Computed values

crystal & symmetry & functional & result \\
\hline
Mn3TiSe6 & R3 & r²SCAN & N(EF) 0.35 per eV per atom \\
InSn & P4/mmm & r²SCAN & absorptive part of the interband relative permittivity at 3 eV 5.9; absorptive part of the interband relative permittivity at 5 eV 1.3 \\
CaYPd5As2 & P4/mmm & r²SCAN & absorptive part of the interband relative permittivity at 0.5 eV 64; absorptive part of the interband relative permittivity at 0.75 eV 38; absorptive part of the interband relative permittivity at 1 eV 37; absorptive part of the interband relative permittivity at 1.25 eV 35; absorptive part of the interband relative permittivity at 1.5 eV 29; absorptive part of the interband relative permittivity at 2 eV 17 \\
MnCr2RuO8 & Cmmm & r2SCAN+U & N(EF) 0.33 per eV per atom \\